Hf$_{2}$Zr$_{3}$Ni$_{2}$ in C2/m, no. 12 by r2SCAN => volume 19.3 Å^3/atom
thallium bismuth sulfide in R$\bar{3}$m, no. 166 by r2SCAN+rVV10 => elastic stiffness C11 88.7 GPa, elastic stiffness C12 26.9 GPa, elastic stiffness C13 35.7 GPa, elastic stiffness C33 67.3 GPa, elastic stiffness C44 31.0 GPa, elastic stiffness C14 16.1 GPa
Sr$_{2}$Ag$_{12}$In$_{5}$ in R$\bar{3}$m, no. 166 by r2SCAN => Fermi-level DOS projected onto Sr 4d orbitals (per eV per Sr atom) 0.58, Fermi-level DOS projected onto Ag 4d orbitals (per eV per Ag atom) 0.041, Fermi-level DOS projected onto In 5s orbitals (per eV per In atom) 0.082, Fermi-level DOS projected onto In 5p orbitals (per eV per In atom) 0.37
Y$_{4}$Ga$_{3}$Sn in Pmm2, no. 25 by r2SCAN => d$_{NN}$(Ga–Ga) 2.62 Å, NN Ga–Sn separation 2.74 Å, NN Y–Ga separation 3.03 Å
LiGaSeS in Cc, no. 9 by r2SCAN => avg. Bader vol. (Li) 3.7 Å^3, avg. Bader vol. (Ga) 13.5 Å^3, avg. Bader vol. (Se) 36.3 Å^3, avg. Bader vol. (S) 32.8 Å^3
Rb2NaPu3O12 in R-3m, rhombohedral by r2SCAN+U => energy above hull (E$_{hull}$) 77 meV per atom, density ρ 5.85 g/cc
K$_{2}$FeNp$_{3}$O$_{12}$ in P$\bar{1}$, no. 2 by r2SCAN+U => onset of opposite-spin states below the top of the valence band 0.08 eV, energy of the other spin channel's band edge above the conduction band minimum 0.03 eV
Hf2PdZn6 in P-3m1 by r2SCAN => unscreened plasma frequency 3.55 eV, Fermi velocity v$_{F}$ (rms) 3.82 ×10⁵ m/s, λ × ρ$_{0}$ 16.8 ×10⁻¹⁶ Ω m², minimum plasma frequency 3.14 eV, highest plasma frequency ω$_{p}$ in any direction 4.25 eV, resistivity–mean free path product along the best axis 12.6 ×10⁻¹⁶ Ω m²
C12H12NaO12Sm in C2221 by r2SCAN+rVV10 => volume 10.2 Å^3/atom
Rb2Hg3Sn2S8 in P21/c by r2SCAN+rVV10 shifted to the HSE06 gap => refractive index at 589 nm at 9° to the c axis 2.33, refractive index along the b axis at 589 nm 2.35, refractive index at 589 nm nearly parallel to a* 2.44
PtUSe$_{4}$ in P2/m, no. 10 by r2SCAN+rVV10 => magnitude of the U spin magnetic moment with spin-orbit coupling 1.51 μB
LiAcO(TeO$_{3}$) in P2$_{1}$/m, no. 11 by r2SCAN => electron DOS effective mass 9.0 m_0, effective DOS N$_{c}$ (T = 300 K) 6.8e+20 cm⁻³, spacing of the two lowest CBs 0.30 eV, effective mass of a hole (m*$_{h}$) 1.6 m_0, hole DOS effective mass 7.4 m_0, N$_{v}$ at 300 K 5e+20 cm⁻³
ordered Ga$_{0.75}$Al$_{0.25}$N in Cm, no. 8 by r2SCAN => ratio of bulk to shear moduli (K/G) 1.70, P-wave velocity V$_{P}$ 8.11 km/s, speed of sound (transverse waves) 4.65 km/s, Debye-averaged speed of sound 5.17 km/s, Θ$_{D}$ 689 K, theoretical minimum κ$_{L}$ 1.9 W/(m K)
Na$_{2}$YIrO$_{6}$ in P2$_{1}$/c, no. 14 by r2SCAN => number of electrons in occupied 4d states per Y atom 1.2, Y 4d-band center vs. E$_{F}$ (occupied states) -3.18 eV, number of electrons in occupied 5d states per Ir atom 5.8, Ir 5d-band center vs. E$_{F}$ (occupied states) -5.83 eV, number of electrons in occupied 2p states per O atom 4.9, O 2p-band center vs. E$_{F}$ (occupied states) -2.75 eV
LaCe$_{2}$O$_{4}$I in P4/mmm, no. 123 by r2SCAN+U => number of electrons in occupied 5d states per La atom 1.1, DOS-weighted average of E − E$_{VBM}$ over occupied La 5d states -4.51 eV, number of electrons in occupied 4f states per La atom 0.2, DOS-weighted average of E − E$_{VBM}$ over occupied La 4f states -3.48 eV, number of electrons in occupied 5d states per Ce atom 1.3, DOS-weighted average of E − E$_{VBM}$ over occupied Ce 5d states -4.51 eV
BaPdPt$_{2}$In$_{4}$ in R$\bar{3}$m, no. 166 by r2SCAN => formation energy per atom -0.65 eV atom⁻¹